Calculated properties

Within rev-vdW-DF2, the band of the antisymmetric deformation of SiH3 bonded to Si (2 modes per cell) at the reacting site before the step Si2H5* → SiH* + SiH4(g) (at two bonded surface atoms (Si-Si2H5 and Si-H)) on Si(110) with adsorbed H covering the rest of the surface (1.3 nm² cell) is found to have an intensity-weighted average harmonic wavenumber of 912 cm⁻¹.
The band of the C-C stretch of CH bonded to two C and Hf (2 modes per cell) at the reacting site after the step O-H* + HfCp(NMe2)3 → O-Hf(C5H5)(NMe2)2* + HNMe2 on α-cristobalite SiO2(101) with 4.9 single silanols per nm² (1.6 nm² cell) was studied in DFT-PBEsol (remark: such values missed their lab check in r2SCAN+rVV10; the product may have lower forms), where its intensity-weighted average harmonic wavenumber equals 1379 cm⁻¹.